{"compound": "(21-33) TB in AlB₂-type TiB₂", "method": "r²SCAN", "r_max of interstitial sites (site centre to nearest nucleus) [Å]": 1.97}
{"compound": "the reaction MoCp(CO)2(NO)* → MoCp(CO)(NO)* + CO* on Mo(110) precovered with 4.6 H per nm²", "system": "1.75 nm² cell", "method": "harmonic transition-state theory on r²SCAN+rVV10//rev-vdW-DF2", "remark": "the same calculation in rev-vdW-DF2 missed its lab check on clean surfaces' barriers; may be too fast, as any rise to the separated fragments isn't counted", "log₁₀ of the forward rate constant kf (s⁻¹) at 200 °C": 7.5, "log₁₀ of the forward rate constant kf (s⁻¹) at 300 °C": 8.5, "log₁₀ of the forward rate constant kf (s⁻¹) at 400 °C": 9.2, "common logarithm of the reaction probability per surface collision from the gas phase at 300 °C, layer blocking not included": 0.0}